{"compound": "HfNbAg", "space_group": "P4/nmm", "system": "(100) surface, 8.5 Å film", "method": "r2SCAN", "vacuum work function [eV]": 3.6}
{"compound": "GaBiO4", "space_group": "Cmmm", "system": "(100) surface, 9.9 Å film", "method": "PBEsol+D3(BJ)", "vacuum work function [eV]": 7.0}
{"compound": "ScZr8", "system": "(10-10) film, about 7 Å thick ({11-20} on the underlying hexagonal axes)", "method": "HSE06", "vacuum work function [eV]": 4.3}
{"compound": "cubic RhAsTe", "space_group": "P213", "system": "(001) face, film thickness 9.2 Å", "method": "LDA", "vacuum work function [eV]": 5.0}
{"compound": "orthorhombic TiV3", "space_group": "Cmcm", "system": "(001) face, film thickness 4.2 Å", "method": "HSE06", "vacuum work function [eV]": 3.7}
{"compound": "YTe2", "space_group": "P4/nmm", "system": "(100) surface, 15.3 Å film", "method": "PBEsol", "vacuum work function [eV]": 4.7}
{"compound": "Mg2Y2Cu", "space_group": "Ibam", "system": "(110) surface, 11.5 Å film", "method": "LDA", "vacuum work function [eV]": 3.5}
{"compound": "CsReCl6", "system": "(11-20) film, about 14 Å thick (on the ordered crystal's own axes), with I for the outermost Cl", "method": "PBEsol", "vacuum work function [eV]": 5.8}